CuAl2 in I4/mcm, free-standing 0.57 nm thick (110) film, 5 atomic layers, both faces Al-terminated and cut 1.35 Å above the next Al layer, 300 K, current along [001]; RPBE on rescaled r2SCAN geometries (remark: not checked against measurements); ballistic conductance per unit width at E − EF = -0.2 eV: 4.45 G₀/nm; ballistic conductance per unit width at E − EF = -0.1 eV: 5.48 G₀/nm; ballistic conductance per unit width at E − EF = +0.1 eV: 6.80 G₀/nm; ballistic conductance per unit width at E − EF = +0.2 eV: 7.04 G₀/nm
bare TiN(100) surface, surface Ti atom (bonded to H and 5 N; 0.1 Å below the adsorbate-free surface's top heavy atom; one of 4 alike) beside reacted trisilylamine (rearranged), 0.86 nm⁻² coverage; PBEsol ΔSCF on r2SCAN+rVV10 geometries (remark: its lab check passed, but had no case like this; its calibration, in a metal, may not carry over; other products may be lower); binding energy Eb of the titanium 2p3/2 level with respect to the Fermi energy after calibration to one experimental line: 454.71 eV
Ru(0001)-(2×2) with 0.25 ML of O in hcp sites, C atom (bonded to 3 H and Al; one of 2 alike) of intact adsorbed AlMe2(OiPr), 0.99 nm⁻² coverage; PBEsol ΔSCF on r2SCAN+rVV10 geometries (remark: its lab check passed, but had no case like this); binding energy Eb of the carbon 1s level with respect to the Fermi energy after calibration to one experimental line: 282.78 eV
In vacancy near the interface between amorphous Al₂O₃ and bixbyite In₂O₃(001), Al₂O₃ on top, 3.7 Å inside the bixbyite In₂O₃ layer, measured from interface 1; r²SCAN (remark: one site in one model; shallow levels aren't counted); q_stable (EF = E_VBM of bixbyite In₂O₃): 0.00 e; stable charge state with the Fermi level at the conduction band minimum of bixbyite In₂O₃: -3 e
solid Co(C6H12N3S2)3 (C6H12N3S2 has SMILES CN(C)C(=S)N=C([S-])N(C)C), molecular crystal, space group Pca21, 4 formula units per primitive cell; rev-vdW-DF2; density: 1.531 g cm⁻³; min(a, b, c): 13.473 Å; middle lattice constant: 13.802 Å; maximum cell length: 14.695 Å; lowest zone-centre optical phonon wavenumber: 9 cm^-1
gaseous WI, name: tungsten monoiodide; ωB97M-V//ωB97X-D3(BJ) (remark: not checked against measurements; includes a large, rough spin-orbit shift; a ground state's spin is unsure); adiabatic electron affinity EA_ad: 1.81 eV
neutral P atom interacting with a neutral Cd atom in vacuum, in the lowest electronic state located; scalar-relativistic r2SCAN; energy of the next electron configuration found above the lowest at 0.3 Å separation: 0.96 eV; energy of the next electron configuration found above the lowest at 0.9 Å separation: 0.57 eV; energy of the next electron configuration found above the lowest at 1 Å separation: 0.13 eV; energy of the next electron configuration found above the lowest at 1.1 Å separation: 0.56 eV; energy of the next electron configuration found above the lowest at 1.2 Å separation: 0.86 eV; energy of the next electron configuration found above the lowest at 1.8 Å separation: 0.94 eV
(111) slab in vacuum with 5 cation layers cut from bulk rhombohedral HfO₂ (space group R3), indexed on a 5.1 × 5.1 × 5.1 Å cell, 1×2 cell, with 1 × (O²⁻ added on the positive face and O²⁻ taken off on the negative face) per 88 Å² cell, faces named by its polarization as cut; r2SCAN+rVV10 (remark: not checked against measurements; the film left that phase as it relaxed, and what it became depends on the search); surface excess energy per unit area relative to the parent crystal, averaged over both sides: 1.166 J m⁻²; ΔE vs. bulk monoclinic (P21/c): 509.8 meV per cation; vacuum-level shift on going from the negatively to the positively polarised face: 0.02 eV